First-principles data

According to r2SCAN+rVV10, the band of the rock of NH2 bonded to Mo (one mode per cell) at the reacting site after the step O-MoCl4* + NH3 → O-MoCl3(NH2)* + HCl (earlier: MoCl5 binds at O-H and loses Cl as HCl) on Q³ α-cristobalite SiO2(101) surface (4.9 SiOH nm⁻²) (1.6 nm² cell) (remark: not checked against measurements; the product may have lower forms) has an infrared intensity (per cell, field normal to the surface) of 0.8 km/mol.

According to r2SCAN+rVV10, the band of the N-C stretch of CH2 bonded to C and N (mixed with the N-C stretch of CH3 bonded to N; skeletal bend at Hf bonded to three N and O; one mode per cell) at the reacting site after the step O-H* + Hf(NEtMe)4 → O-Hf(NEtMe)3* + HNEtMe on OH/H-terminated Si(100)-(2×1) (one of each per dimer, all OH on the same side of the dimer row) (1.2 nm² cell) (remark: not checked against measurements; this method's intensities are noisy on Si and Ge, and weak ones by twofold or more; the product may have lower forms) has an infrared intensity (per cell, field normal to the surface) of 11 km/mol.